Computed values

1. chalcopyrite CuAlTe2, window: 130 250: HSE06 strongest infrared line between 130 and 250 cm⁻¹ in HSE06 160 cm⁻¹, strength of the strongest infrared line between 130 and 250 cm⁻¹ in HSE06 20 km/mol per formula unit, strength per volume of all the infrared lines between 130 and 250 cm⁻¹ in HSE06 0.50 km/mol per Å³, share of the strongest infrared line between 130 and 250 cm⁻¹ in the strength of all, in HSE06 3 %, highest vibration at Γ, without the longitudinal shift, in HSE06 325 cm⁻¹